When an O vacancy in theta-Al2O3 (lowest formation energy configuration for each q) is calculated with r²SCAN (remark: one charge would lose its carrier to a band; not checked against measurements), the acceptor level (0/-1) above E_v is 5.63 eV, the pressure dependence of the (0/-1) level above E_V, d(E_T − E_V)/dP is 19 meV/GPa and the pressure derivative of the (0/-1) level depth below the conduction-band minimum is 26 meV/GPa. We ran r2SCAN + T-matrix and Boltzmann transport on Ta replacing Al in zincblende AlP (uncharged, 2 unpaired e⁻) (remark: this method missed its lab check; leaves out scattering by the defect's spin or reorientation) and found that its lattice thermal conductivity κ_L (300 K, 1e17 defects/cm³) is 105 W/(m·K), its κ_lat(300 K) at a defect concentration of 1×10¹⁸ cm⁻³ is 97.8 W/(m·K), its lattice thermal conductivity at 300 K for a defect concentration of 1 × 10¹⁹ cm⁻³ is 77.2 W/(m·K), its lattice thermal conductivity κ_L (300 K, 1e20 defects/cm³) is 38.8 W/(m·K) and its phonon heat conductivity for 1 × 10²¹ defects per cubic centimeter at 300 K is 11.3 W/(m·K). We ran r2SCAN + one-dimensional multiphonon theory with HSE06 coupling on Re on Ga's site in InGaZnO4 (space group P2/m) (with its cations ordered, net spin 1 μB at charge +3 and 2 μB at charge +2) (remark: other routes probably dominate; the repulsion is overstated; such values missed their lab check badly, and real capture can be far faster) and found that its direct multiphonon hole capture cross-section at 300 K, charge state +2 is 2.7e-23 cm². When the (10-10) 180° domain wall in wurtzite Ga0.583Y0.417N (zigzag inversion domain boundary (IDB*), single random configuration of 216 sites) is calculated with LDA on r2SCAN+rVV10 geometries (remark: not checked against measurements; the walls aren't all flat), the domain-wall energy is 150 mJ/m² and the mean areal energy barrier for flat-wall motion over one step is 213 mJ/m². When wurtzite Al0.75Sc0.25N with Ga on 8.33% of the cation sites ((0001) film at -1% biaxial strain, one quasi-random Al32Sc12Ga4N48 cell, lowest unconstrained path found for polarization reversal in 48 formula units) is calculated with r2SCAN+rVV10, the V_TS per cation is 22.74 Å3, the c/a ratio at the transition state is 1.616 and the theoretical E_g (at the transition state) is 3.77 eV. We ran rev-vdW-DF2//r2SCAN+rVV10 on the removal of one surface atom as W(g) on clean W(110) surface after uptake of 4.7 O atoms/nm² (A = 0.85 nm² per surface cell) (remark: not checked against measurements; an upper bound) and found that its energy required for removal at the least strongly held site found, any ligands being taken from the surface is 9.83 eV. When Co replacing Ga in zincblende GaP (space group #216) is calculated with HSE06 (remark: may be too deep; less sure for a partly filled d or f shell; a charge may not be stable; this method missed its lab check), the double acceptor level (-1/-2) above E_v is 2.22 eV and the double acceptor level (-1/-2) below E_c is 0.04 eV. When GaP (F-43m) is measured, the defect level above the valence band is 2.02 eV (for Co, double acceptor (2-/-), substitutional on cation site) and the defect level below the conduction band is 0.33 eV (for Co, second acceptor, substitutional). We ran a collision-limit estimate on ωB97M-V//PBE0-D3(BJ) on the gas-phase reaction GaH3(py) → GaH3 + pyridine (py: pyridine) (remark: not checked against measurements) and found that its log10 k_∞ (s⁻¹), upper bound, 200 °C is 6.7, its log10 k_∞ (s⁻¹), upper bound, 300 °C is 8.4 and its log10 k_∞ (s⁻¹), upper bound, 400 °C is 9.6.